Calculated properties

## gaseous Ir(dmamp)3, dmamp: 1-dimethylamino-2-methyl-2-propoxo
PBE0-D3(BJ) results
d_min(Ir-O), central atom to ligand: 1.999 Å
longest Ir–O coordination distance at the Ir center: 2.003 Å
d_min(Ir-N), central atom to ligand: 2.222 Å
longest Ir–N coordination distance at the Ir center: 2.238 Å
IAO net atomic charge on the central iridium atom: 1.04 e
net atomic charge of the central iridium atom by Bader partitioning: 1.32 e

## gaseous Ir(hfac)(CO)⁻, doublet, anion of: carbonyl(hexafluoroacetylacetonato)iridium
ωB97X-D3(BJ) results
minimum Ir–O distance between central atom and ligand: 2.127 Å
longest center-to-ligand Ir–O distance: 2.411 Å
distance between the central Ir atom and a coordinating C atom: 1.784 Å
smallest C–Ir–O bond angle: 107 degrees
largest C–Ir–O bond angle: 172 degrees
oxygen–iridium–oxygen angle: 81 degrees

## gaseous IrO(OH), name: hydroxooxoiridium
ωB97X-D3(BJ) results
minimum Ir–O distance between central atom and ligand: 1.649 Å
longest center-to-ligand Ir–O distance: 1.784 Å
oxygen–iridium–oxygen angle: 174 degrees

## gaseous Ir(mmp)3, mmp: 1-methoxy-2-methyl-2-propoxo
PBE0-D3(BJ) results
d_min(Ir-O), central atom to ligand: 1.977 Å
longest Ir–O coordination distance at the Ir center: 2.137 Å
IAO net atomic charge on the central iridium atom: 1.17 e
net atomic charge of the central iridium atom by Bader partitioning: 1.49 e

## gaseous Ir(O2CH)⁻, doublet, rearranged, anion of: (formato)iridium
ωB97X-D3(BJ) results
remark: a ground state's spin is unsure
minimum Ir-O distance: 1.982 Å

## gaseous Ir(O2CH)3⁻, doublet, anion of: tris(formato)iridium
ωB97X-D3(BJ) results
minimum Ir–O distance between central atom and ligand: 2.040 Å
longest center-to-ligand Ir–O distance: 2.846 Å
smallest O–Ir–O bond angle: 51 degrees
largest O–Ir–O bond angle: 168 degrees

## gaseous Ir(acac)(C2H4)⁺, doublet, cation of: (acetylacetonato)(ethylene)iridium
ωB97X-D3(BJ) results
minimum Ir–O distance between central atom and ligand: 1.937 Å
longest center-to-ligand Ir–O distance: 1.982 Å
distance between the central Ir atom and a coordinating C atom: 2.142 Å
smallest C2H4-Ir-O angle: 89 degrees
largest C2H4-Ir-O angle: 176 degrees
oxygen–iridium–oxygen angle: 95 degrees